With r2SCAN, we obtain for diffusion of the pair of substitutional P and a vacancy on Si sites along the coincidence interface of tetragonal MoSi2(110) with N-terminated TiN(111) (4:9 coincidence cell, rotation angle 0.1°, TiN strained by 0.9% and 0.6%) (remark: this method missed its lab check; an idealized interface) a segregation energy of the defect from the MoSi₂ lattice interior (negative = trapped at the boundary) of -1.21 eV.